First-principles data

Crystal & System & Functional & Remark & Result \\
\hline
hydroxylated anatase TiO2(001), with 4.7 terminal OH per nm² & recoil ejection of H from the surface, topmost H, bonded to 1 surface O atom, initial velocity along the outward normal, 1.28 nm² supercell, T = 0 K & r2SCAN molecular dynamics & not checked against measurements & estimated kinetic energy remaining in the outward motion of H once free of the surface, given a recoil of 5.955 eV 0.11 eV; estimated kinetic energy remaining in the outward motion of H once free of the surface, given a recoil of 7.749 eV 2.13 eV \\
GaAs(100)-(2×2), ending in As dimers with one H each & recoil ejection of H from the surface, topmost H, bonded to 1 surface As atom, initial velocity along the outward normal, 1.28 nm² supercell, T = 0 K & r2SCAN molecular dynamics & not checked against measurements & estimated kinetic energy remaining in the outward motion of H once free of the surface, given a recoil of 3.245 eV 0.08 eV; estimated kinetic energy remaining in the outward motion of H once free of the surface, given a recoil of 4.66 eV 1.52 eV \\